formula & space group & method & remark & heat of formation [eV atom⁻¹] \\
\hline
ordered CuTe$_{0.5}$S$_{0.5}$ & #36 & GGA-PBEsol & - & -0.03 \\
Cs2LiLuCl6 & Fm-3m & rSCAN & doubtful: it includes the strain energy of another functional's geometry & -2.42 \\
AuCuZnAl & F-43m & GGA-PBEsol & - & -0.22 \\
LiLaNI & #160 & GGA-PBEsol & - & -1.32 \\
ordered Hf$_{0.5}$Zr$_{0.5}$W$_{2}$ & #216 & GGA-PBEsol & - & -0.15 \\
LiCaAs & #187 & GGA-PBEsol & - & -0.92 \\
RbRhS$_{2}$ & #164 & RPA@r2SCAN & - & -0.93 \\
ordered PbSe$_{0.5}$Te$_{0.5}$ & #26 & PET-OMat-S (machine-learned potential) & - & -0.41 \\
BaLaZnIn$_{3}$ & #156 & HSE06 & - & -0.56 \\
In$_{7}$N$_{3}$Sb$_{4}$ & #146 & rSCAN & doubtful: it includes the strain energy of another functional's geometry & 0.01 \\
ZrNbW$_{2}$N$_{2}$ & #38 & r2SCAN+SOC & - & -0.60 \\
Hf$_{2}$ZrPbSe$_{8}$ & #156 & vdW-DF2 & - & -1.02 \\